Computed values

r2SCAN run on CaZrN2 (space group R-3m), (10-14) surface finished: surface energy γ = 1.06 J m⁻²